Calculated properties

Cu (Fm-3m, No. 225), Ta_Cu-B_i pair, 108-site cell, d_pair = 2.16 Å, 4 host neighbors in common, CN(B–Cu) = 5 by PBEsol on rescaled r²SCAN geometries (remark: not checked against measurements; the lone B has another site of nearly the same energy) -> binding energy of the complex (positive if association is favoured) 0.169 eV
Al (Fm-3m, No. 225), Ru_Al-N_i pair, 108-site cell, d_pair = 3.45 Å, 2 host neighbors in common, CN(N–Al) = 4 by DFT (r2SCAN) (remark: not checked against measurements; may not be converged with the k-mesh) -> binding energy of the complex (positive if association is favoured) -0.016 eV
Ir (Fm-3m, No. 225), H_i-O_Ir defect pair (O off-center), 108-site supercell, H–O distance 4.22 Å, no shared host neighbors, H coordinated by 6 Ir and O by 3 Ir by PBEsol on rescaled r²SCAN geometries (remark: not checked against measurements; may include binding to the vacancy beside O) -> binding energy of the complex (positive if association is favoured) 0.076 eV
one Ga atom on free-standing graphene with a divacancy whose 4 rim atoms each carry one H by RPBE on r²SCAN+rVV10 geometries (remark: the same calculation in r2SCAN+rVV10 missed its lab check) -> Eb at the lowest-energy site, relative to the free atom (positive = bound) 0.55 eV, saddle-point energy for passing through, measured from the free-atom limit 1.25 eV, energy of the lowest-energy site referenced to the adatom on the pristine sheet -0.07 eV, ΔETS for passing through the sheet (ref. adatom on pristine sheet) 1.73 eV
Cs adatom on a free-standing 1H-WS2 monolayer with two neighbouring V_S2 column vacancies, top and bottom S missing in each by RPBE on r²SCAN+rVV10 geometries (remark: the same calculation in r2SCAN+rVV10 missed its lab check) -> Eb at the lowest-energy site, relative to the free atom (positive = bound) 2.46 eV, saddle-point energy for passing through, measured from the free-atom limit 5.47 eV, energy of the lowest-energy site referenced to the adatom on the pristine sheet -1.57 eV, ΔETS for passing through the sheet (ref. adatom on pristine sheet) 6.36 eV
one Mo atom on free-standing monolayer 1H-MoS2 with Nb in place of one Mo by RPBE on r²SCAN+rVV10 geometries (remark: the same calculation in r2SCAN+rVV10 missed its lab check; a lower state that displaces an atom of the sheet isn't counted) -> Eb at the lowest-energy site, relative to the free atom (positive = bound) 2.28 eV, energy of the lowest-energy site referenced to the adatom on the pristine sheet -1.46 eV